First-principles data

formula; space group; theory; median phonon energy weighted by contribution to the resistivity at 77 K [meV]
Al2BLaRu2; P4/mmm, No. 123; r2SCAN; 14
CuGa7Sr2; P-4m2, No. 115; r2SCAN; 6.6
C2GaTi3 MAX phase; -; r2SCAN; 12
Ge2NbTaZr2; Immm, No. 71; r2SCAN; 16
AlPd6Se2; I4mm, No. 107; r2SCAN; 7.3
Ge5Rh9Y4; R-3m, No. 166; r2SCAN; 10
AsPdSe; P213, No. 198; r2SCAN; 14
IPdTe; P42/mmc, No. 131; r2SCAN; 6.0
Au5Sr; P6/mmm, No. 191; PBEsol with spin–orbit coupling; 6.3
Cu4MgSn; F-43m, No. 216; PBEsol with spin–orbit coupling; 11
IrLaP; I41md, No. 109; r2SCAN; 9.9
OSi10Sr10; Immm, No. 71; r2SCAN; 6.9
ζ-N3Ti4; -; r2SCAN; 27
Ca2Pt3Zn; R-3m, No. 166; PBEsol with spin–orbit coupling; 11
AuIrSn2; P-3m1, No. 164; r2SCAN; 7.7
BaS3Ta; P63/mmc, No. 194; PBEsol with spin–orbit coupling; 14
Sn2YZn; P4/nmm, No. 129; PBEsol with spin–orbit coupling; 4.1
La6Ni6P17; I-43m, No. 217; r2SCAN; 14
tetradymite-type Hf2PTe2; -; PBEsol with spin–orbit coupling; 11
Pd2CuZn3; P4/mmm; r2SCAN; 11
Mg2Th; Fd-3m, No. 227; r2SCAN; 6.2
HgLi3; Fm-3m, No. 225; PBEsol with spin–orbit coupling; 4.9
Cu3Ni; C2/m, No. 12; r2SCAN; 19
tungsten mononitride; Pm-3m, No. 221; r2SCAN; 16
B3Mo3Ni; Cmcm, No. 63; r2SCAN; 24
HfNTa; P4/nmm, No. 129; r2SCAN; 13
Ti3Ir2Ga3; P-62m; r2SCAN; 13
BaGa2Ge2Sr; P63/mmc, No. 194; r2SCAN; 6.3
Au5Sn; R32; r2SCAN; 5.2
cubic Laves phase LaAl2; Fd-3m; r2SCAN; 12
BaSn; Cmcm, No. 63; r2SCAN; 9.3